DFT results

Within hybrid DFT (HSE06), Cs3TeH (Pm-3m, #221) is found to have a formation energy of -0.7 eV/atom. Within DFT (r2SCAN), In3Ga2Al2P7 (I-4m2, #119) is found to have a formation energy of -0.5 eV/atom. Within r2SCAN+D3(BJ)-ATM+SOC, TaTiRu10 (Imm2) (remark: doubtful: it includes the strain energy of another functional's geometry) is found to have a formation energy of -0.1 eV/atom. Within DFT-PBEsol, Na2MgSiSe4 (I-42m, #121) is found to have a formation energy of -0.9 eV/atom.